DFT (r2SCAN) predicts that CuMgBeAlS4 in P21/c has a computed band gap of 2.98 eV.
r2SCAN+D4 predicts that monoclinic SiS$_2$ in P2$_1$/c has a computed band gap of 3.78 eV.